DFT results

1. Mo at the (101̄3)[12̄10] symmetric tilt grain boundary in hcp Ru, substitutional (Ru replaced), solute loading 2.25 atoms per nm²: LAK + Landauer transport (remark: the same calculation in r2SCAN missed its lab check on pure metals' clean boundaries; may not be converged) solute-induced increase in specific grain boundary resistance 0.052 fΩ m², resistance-area product 0.370 fΩ m², mean reflection coefficient for electrons 39.5 %, area-normalized Landauer conductance 1.067 ×10¹⁵ S/m²
2. Ta₂O₅ in non-crystalline form, one N2 molecule, guest in the most stable position of one cell, its centre 2.55 Å from the nearest atom of the empty glass, nearest guest–host pair N–Ta at 2.50 Å: r2SCAN on r2SCAN+rVV10 geometries (remark: not checked against measurements; a learned potential made the glass) insertion energy (from the gas phase, negative when bound) 0.47 eV
3. NbSi2 (P6422), (10-11) surface, outer planes as cut: Nb/NbSi/Si/Si at depths of 0.0/0.6/1.1/1.7 Å: r2SCAN+rVV10//rev-vdW-DF2 (remark: not checked against measurements) E_surf (at mid-range chemical potentials) 3.13 J m-2
4. amorphous In-Ga-Zn oxide (In:Ga:Zn = 5:1:3), O atom (of a hydroxyl; neighbours In at 2.18 Å (which has 6 O), Zn at 2.20 Å (6 O), In at 2.25 Å (6 O); H at 0.978 Å; 0.98 Å from the defect) at interstitial H (charge +1; as a hydroxyl; nearest metals In at 2.6 Å, Zn at 2.6 Å, In at 2.6 Å, In at 2.6 Å and In at 2.7 Å): LAK ΔSCF on r2SCAN geometries (remark: a learned potential made the glass; without the cell's charged background, about 0.2 eV higher per unit of positive charge) O 1s core-level binding energy shift relative to the O average in the defect-free film 1.65 eV